Simulation summary

Within HSE06 hybrid DFT, a stack of La-doped HfO2/SiO2 on Si(001) (interface 2, the first interface of SiO2 with HfO2) (remark: one small model of the interface; this method missed its lab check) is found to have a valence band discontinuity, Ev of amorphous SiO2 minus Ev of amorphous HfO2 of -1.36 eV and a conduction band offset, EC(a-HfO2) − EC(a-SiO2) of -0.56 eV.